DFT results

## antifluorite CMg2, Al at the Mg position (Al_Mg)
r²SCAN with HSE06 band edges results
(1+/0) level relative to the valence band maximum: 1.38 eV
(1+/0) level's depth below the conduction band minimum: 0.02 eV

## MgZn2(AsO4)2 in P21/c, As vacancy
HSE06 results
(2+/1+) level relative to the valence band maximum: 1.69 eV
(2+/1+) level's depth below the conduction band minimum: 3.20 eV
(1+/0) level relative to the valence band maximum: 2.33 eV
(1+/0) level's depth below the conduction band minimum: 2.56 eV
(0/1−) level relative to the valence band maximum: 2.46 eV
(0/1−) level's depth below the conduction band minimum: 2.43 eV

## CuKS in Pnma, no. 62, Mg at the Cu position (Mg_Cu)
DD-RSH-CAM results
(1+/0) level relative to the valence band maximum: 3.05 eV
(1+/0) level's depth below the conduction band minimum: 1.61 eV
(0/1−) level relative to the valence band maximum: 4.35 eV
(0/1−) level's depth below the conduction band minimum: 0.31 eV

## Bi(HSeO3)(SeO3) in Cc, O vacancy, site 4a at 0.22 0.33 0.62
HSE06 results
(2+/1+) level relative to the valence band maximum: 1.57 eV
(2+/1+) level's depth below the conduction band minimum: 3.31 eV
(1+/0) level relative to the valence band maximum: 2.03 eV
(1+/0) level's depth below the conduction band minimum: 2.85 eV